Computed values

Crystal, Space group, System, Functional, Remark, Result
Na4GaI5, #12, -, PET-MAD-S 1.6 (machine-learned potential), -, volume 33.6 Å³/atom
(11-20) ordered Mg0.5Hg0.5I surface, #166, 8.2 Å thin film, sX-LDA, "doubtful: the cells may differ in a second way, such as a distortion that only some of them made, so their differences needn't come from the stated change", electron affinity 3.09 eV